Calculated properties

B2 CoGa (at the lattice parameters of CoAl) was studied in r2SCAN meta-GGA, where its elastic constant C12 equals 202.9 GPa, its elastic constant C44 equals 139.3 GPa, its largest spin moment on one atom equals 0.419 μB, its Poisson's ratio (Hill average) equals 0.366, its longitudinal speed of sound in a polycrystal equals 5.602 km/s and its transverse speed of sound in a polycrystal equals 2.573 km/s.